Rh at the bcc Mo Σ5 (210)[001] symmetric tilt GB, substituting for Mo 0.3 Å from the boundary plane, one solute atom per 0.89 nm² | r2SCAN (remark: this method missed its lab check) | segregation energy relative to a substitutional site in bulk Mo (negative = favorable segregation) -1.20 eV